Computed values

According to TPSS, InAl2AsSb2 (I-4m2, tetragonal) (remark: doubtful: it includes the strain energy of another functional's geometry) has a ΔH_f of -0.17 eV per atom.

At the PET-OMAD-S (machine-learned potential) level, YRh3C (Pm-3m, cubic) shows a ΔH_f of -0.54 eV per atom.

According to WC, Hf2VN3 (P-3m1, trigonal) (remark: doubtful: it includes the strain energy of another functional's geometry) has a ΔH_f of -1.58 eV per atom.

According to r2SCAN, Ru2CuNi (P3m1) has a ΔH_f of 0.14 eV per atom.